compound & space group & system & functional & remark & result \\
\hline
quartz-type germanium dioxide & - & beryllium at the germanium position, atoms exchanged with reservoirs of the pure elements & HSE & not checked against measurements & midgap formation energy 2.64 eV; most stable charge state with the Fermi level at midgap -1 e; defect formation energy of the -1 charge state for E$_F$ at the valence band edge 5.43 eV; defect formation energy of the -2 charge state for E$_F$ at the valence band edge 8.62 eV \\
cubic ordered AlSb$_{0.125}$As$_{0.875}$ & F$\bar{4}$3m & interstitial argon atom, ordered structure, atoms exchanged with the bulk elements & HSE & a lower state may be missing; not checked against measurements & midgap formation energy 4.22 eV; most stable charge state with the Fermi level at midgap 0.00 e; defect formation energy of the 0 charge state for E$_F$ at the valence band edge 4.22 eV \\
ordered Hf$_{0.5}$Zr$_{0.5}$O$_2$ & P2$_1$ & interstitial cobalt atom, ordered structure, atoms exchanged with the bulk elements & rev-vdW-DF2 with HSE06 band edges & a lower state may be missing; not checked against measurements & midgap formation energy 3.26 eV; most stable charge state with the Fermi level at midgap 1 e \\
Ga3AlP4 & P-43m & Na on Ga's site, an ordered alloy, with the pure elements as reservoirs & HSE & not checked against measurements & midgap formation energy 2.70 eV; most stable charge state with the Fermi level at midgap -2 e; defect formation energy of the 0 charge state for E$_F$ at the valence band edge 3.76 eV; defect formation energy of the -1 charge state for E$_F$ at the valence band edge 4.21 eV; defect formation energy of the -2 charge state for E$_F$ at the valence band edge 4.99 eV \\
alpha-gallium oxide & - & strontium at the gallium position, atoms exchanged with reservoirs of the pure elements & rev-vdW-DF2 with HSE06 band edges & not converged with the cell's size; not checked against measurements & midgap formation energy 1.27 eV; most stable charge state with the Fermi level at midgap -1 e \\
luzonite Ga$_{0.75}$Al$_{0.25}$As & P$\bar{4}$3m & silver at the aluminum position, ordered structure, atoms exchanged with the bulk elements & r2SCAN with HSE06 band edges & not checked against measurements & midgap formation energy 2.66 eV; most stable charge state with the Fermi level at midgap -1 e \\
tetragonal barium titanate & - & interstitial lithium atom, atoms exchanged with reservoirs of the pure elements & HSE & the perfect host is probably unstable at 0 K; a lower state may be missing; not checked against measurements & midgap formation energy -1.05 eV; most stable charge state with the Fermi level at midgap 1 e; defect formation energy of the +1 charge state for E$_F$ at the valence band edge -2.72 eV \\
orthorhombic silicon carbodiimide nitride & Aea2 & titanium at the carbon position, atoms exchanged with reservoirs of the pure elements & rev-vdW-DF2 with HSE06 band edges & not converged with the cell's size; not checked against measurements & midgap formation energy -0.25 eV; most stable charge state with the Fermi level at midgap 0.00 e \\
hafnon (hafnium silicate) & - & selenium at the oxygen position, atoms exchanged with reservoirs of the pure elements & rev-vdW-DF2 with HSE06 band edges & not checked against measurements & midgap formation energy 7.54 eV; most stable charge state with the Fermi level at midgap 0.00 e \\
tetragonal zinc orthostannate & P4$_1$22 & gallium at the tin position, atoms exchanged with reservoirs of the pure elements & r2SCAN with HSE06 band edges & not checked against measurements & midgap formation energy 0.87 eV; most stable charge state with the Fermi level at midgap -1 e \\
orthorhombic strontium bismuth tantalate & Cmc2$_1$ & interstitial cobalt atom, atoms exchanged with reservoirs of the pure elements & rev-vdW-DF2 with HSE06 band edges & a lower state may be missing; not checked against measurements & midgap formation energy 0.54 eV; most stable charge state with the Fermi level at midgap 3 e \\
C-type dysprosium oxide & - & aluminum at the dysprosium position, at the 8a Wyckoff position, CN = 6 (O), d$_{avg}$ = 2.28 Å, Δμ$_i$ = 0 for all exchanged species, referenced to the pure elements & r2SCAN with HSE06 band edges & the guest's 4f shell is frozen; not checked against measurements & midgap formation energy 3.03 eV \\
2H-molybdenum ditelluride & - & interstitial titanium atom, atoms exchanged with reservoirs of the pure elements & rev-vdW-DF2 with HSE06 band edges & a lower state may be missing; not checked against measurements & midgap formation energy 0.61 eV; most stable charge state with the Fermi level at midgap 0.00 e \\
zinc-blende CdTe & F-43m & P on Te's site, with the pure elements as reservoirs & HSE & not checked against measurements & midgap formation energy 1.36 eV; most stable charge state with the Fermi level at midgap -1 e; defect formation energy of the 0 charge state for E$_F$ at the valence band edge 1.97 eV; defect formation energy of the -1 charge state for E$_F$ at the valence band edge 2.15 eV \\
ceria (CeO$_2$) & Fm$\bar{3}$m & lead at the cerium position, dopant-favourable growth limit, (Δμ_Pb, Δμ_Ce) = (-1.39, -8.97) eV with respect to the elements & r2SCAN with HSE06 band edges & not checked against measurements & midgap formation energy 1.67 eV \\